Calculated properties

Y₂Co₇B₃ (yttrium cobalt boride) in P6/mmm, (0001) slab | DFT-r2SCAN | Cl adsorption energy (r2SCAN) -2.359 eV
Ho₃Fe₅O₁₂ (holmium iron oxide) in Ia3̄d, (100) slab | r2SCAN+U | energy of adsorption Ead of H bound to an anion -2.18 eV
Cs₇MnPd₄I₂₄ (cesium manganese palladium iodide) in Cm | HSEsol | maximum atomic magnetic moment μ_max 4.50 Bohr magnetons | Js 0.04 T
MgMnTi2O6 in R3, (11-20) surface | r2SCAN+U+rVV10 (remark: a learned potential puts a cut that couldn't be used 0.30 J/m² lower) | semilocal electron affinity χ = E_vac − EC 3.59 eV | ionisation energy I at the semilocal level 6.14 eV
chalcopyrite CuBSe2 in I-42d | DFT-PBEsol | mass density 5.83 g/cm3 | formation energy ΔEcp relative to the most competing phases 32 meV per atom
V15FeC8 in Cm | DFT-r2SCAN | mass density 5.93 g/cm3 | formation energy ΔEcp relative to the most competing phases 60 meV per atom | atomization energy per atom 6.15 eV/atom | electronic density of states at the Fermi level N(EF) 0.43 per eV per atom
InSbO₃(100) surface in Pna2₁ | DFT-r2SCAN | surface energy σ 0.69 J/m²
Nb₃B₃C in Cmcm | DFT-r2SCAN | bulk modulus B0 287 GPa
MgCuAs (magnesium copper arsenide) in Pnma, (101) slab | DFT-PBEsol | work function Φ 3.15 eV
Hf-Au compound Hf₃Au₄ in I4/mmm | DFT-r2SCAN | bulk modulus B0 161 GPa
Zr-Zn compound ZrZn in Pm3̄m, (211) slab | DFT (LDA) | surface energy σ 2.04 J/m²
BaSc2Te4 in Pnma | DFT-HSE06 | p-type Fermi surface complexity factor calculated with the HSE06 hybrid functional 1.1 | minimum effective mass of holes over all directions at the HSE06 level 0.22 m_0 | HSE06-calculated hole mass mh along the highest-mass direction 0.70 m_0 | min[E_VB1(k) − E_VB2(k)] for the top two valence bands near the VBM (HSE06) 0.08 eV | assured HSE06 complexity factor for holes 1.1 | assured hole density-of-states effective mass (HSE06) 0.39 m_0
YCu₂Sb₂ (yttrium copper antimonide) in P4/nmm | DFT-r2SCAN | net magnetic moment μ 0.00 μB per atom
MgZn₂S₃ (magnesium zinc sulfide) in Cmc2₁, (310) slab | r2SCAN+rVV10 | surface energy σ 0.66 J/m²
ZnGaGeAs₃ in Cm | r2SCAN+rVV10 | bulk modulus B0 73 GPa
Ca-La-Ir compound Ca₂LaIr in Cmcm | DFT-r2SCAN | volume per atom 31.7 Å³ per atom